Calculated properties

compound & space group & method & states at the Fermi level per eV per atom of its element (V 3d) & states at the Fermi level per eV per atom of its element (Pd 4d) & states at the Fermi level per eV per atom of its element (In 5s) & states at the Fermi level per eV per atom of its element (In 5p) \\
\hline
InPd9V2 & P4/mmm, No. 123 & r2SCAN & 1.10 & 0.36 & 0.059 & 0.15 \\